Simulation summary

formula & system & method & remark & result \\
\hline
CoSi$_2$(111) (bare, Si-Co-Si termination) & surface Si atom (bonded to 3 Co and 2 Si, and to Cl and W of the adsorbate; level with the adsorbate-free surface's top heavy atom; one of 2 alike) beside intact adsorbed WCl5, adsorbed at an areal density of 0.91/nm² & r²SCAN on r²SCAN+rVV10 geometries & may be in another magnetic state; at best metastable, as a reacted form is lower & net Bader charge of the silicon atom in the ground state 0.83 e; Q$_{Bader}$ of Si (final state, incl. core-hole charge) -0.09 e \\
(101) surface of α-cristobalite SiO$_2$ with a single-silanol density of 4.9 nm⁻² & Si atom (in C3H9ClSbSiTe; bonded to 3 C and Te) of the adsorbed product of the step O-SbCl2* + Te(SiMe3)2 → O-SbCl(Te(SiMe3))* + SiMe3Cl (earlier: SbCl3 binds at O-H and loses Cl as HCl), adsorbed at an areal density of 0.61/nm² & r²SCAN on r²SCAN+rVV10 geometries & the product may have lower forms; less sure, as electrons probably drifted into a level that the hole pulls down & Q$_{Bader}$ of Si (final state, incl. core-hole charge) 1.36 e; Bader electrons gained by the adsorbate upon core-hole creation (overestimates the charge transfer) 0.09 \\
bare Si(100), with buckled dimers (p(2×2)) & surface Si atom (bonded to 3 Si, and to C of the adsorbate; 0.3 Å below the adsorbate-free surface's top heavy atom) beside intact adsorbed Pt(MeCp)Me3, coverage 0.85 per nm² & r²SCAN on r²SCAN+rVV10 geometries & partly dissociated, with a bond stretched by over 18%; at best metastable, as a reacted form is lower & net Bader charge of the silicon atom in the ground state 0.66 e; Q$_{Bader}$ of Si (final state, incl. core-hole charge) -0.74 e \\